| Compound | Symmetry | Functional | Result |
|---|---|---|---|
| orthorhombic ClIPd | Pca21 | DFT-HSE06 | calculated least direct gap 1.68 eV |
| monoclinic F3OPa | C2/c | DFT-r2SCAN | density 6.77 g/cm³; energy above competing phases 9 meV/atom; cohesive energy 6.34 eV/atom |
| tetragonal CuF6Zr | I4/mmm | DFT-r2SCAN | largest atomic moment 0.82 μB; magnetisation 0.00 T; lead of parallel spins over the best other order -3 meV per magnetic atom |
| triclinic K3Se6Ta | P1 | DFT-PBEsol | net moment 0.00 μB/atom |